Simulation summary

## CrZrTaC3 in Imm2
r2SCAN results
density of states N(E) averaged over approximately EF ± 0.2 eV: 0.264 states/eV per atom
spin polarization around the Fermi energy: 40.39 %
largest local magnetic moment (spin contribution): 2.397 μB

## CePtSi in I4_1md, tetragonal
PBEsol results
density of states N(E) averaged over approximately EF ± 0.2 eV: 1.692 states/eV per atom

## CaMgAu2, film with its surfaces parallel to the (10-10) planes, about 9 Å thick, orientation given in the ordered crystal's axes, with zinc in place of the outermost gold
PBEsol results
density of states N(E) averaged over approximately EF ± 0.2 eV: 0.565 states/eV per atom

## MgTaRh2 in I4/mmm
HSE06 results
density of states N(E) averaged over approximately EF ± 0.2 eV: 0.264 states/eV per atom
mean magnitude of the group velocity on the Fermi surface: 7.150 10⁵ m/s